First-principles data

| Compound | System | Theory | Remark | C_Q(¹⁷O) [MHz] |
|---|---|---|---|---|
| a-InGaZnO$_4$ model prepared by cooling at 3 K/ps | O atom (bonded to 1 In, 2 Ga and 1 Zn; 2.44 Å from the defect) at interstitial H (charge -1; as H on metal; nearest metals Ga at 1.7 Å, Zn at 1.9 Å, Ga at 2.4 Å, Ga at 2.6 Å and Ga at 3.2 Å) | LAK on r²SCAN geometries | such values missed their lab check; a learned potential made the glass; usually not the lowest form at this charge | 0.73 |